First-principles data

compound, system, method, remark, shortest Cl-Cu distance [Å], Bader charge of the Cl solute [e], "expansion normal to the boundary, relative to the clean one [Å]"
Cl at the Σ5 (310)[001] symmetric tilt grain boundary in fcc Cu, "solute in place of Cu, solute density per area 4.95 nm⁻²", r²SCAN, the solute changed the boundary's structure, 2.35, -0.61, 0.51